Computed values

At the r²SCAN level, CaF4Sr in #141 shows a formation energy of -4.23 eV/atom.
At the r²SCAN level, Ir2Te6V in #12 shows a formation energy of -0.38 eV/atom.
According to r²SCAN, Mn2FeGa3 in Cmce has a formation energy of -0.19 eV/atom.
According to r2SCAN+rVV10, AgCuF5 in #63 has a formation energy of -1.49 eV/atom.
According to r²SCAN, MnRh4Zn2Ge in P4/mmm has a formation energy of -0.55 eV/atom.
According to r²SCAN, Cr2N6Sr5 in #15 has a formation energy of -0.97 eV/atom.
At the r²SCAN level, Mg3Pt2Y4 in #10 shows a formation energy of -0.67 eV/atom.
At the r²SCAN level, Cu2La4MoO12Zn in #12 shows a formation energy of -2.65 eV/atom.
At the r2SCAN+rVV10 level, C16H14N2O4 in #2 shows a formation energy of -0.23 eV/atom.
At the r2SCAN+rVV10 level, AgAs15 in #2 shows a formation energy of 0.02 eV/atom.
According to r2SCAN+rVV10, CdCl5K2Rb in #71 has a formation energy of -2.00 eV/atom.
According to r²SCAN, CsH6LiOs in #8 has a formation energy of -0.25 eV/atom.